DFT results

ordered Mg0.75Cd0.25Te in Cm, monoclinic; PBEsol; mean distance from Cd to its 4 nearest neighbours: 2.815 Å; mean distance from Mg to its 4 nearest neighbours: 2.789 Å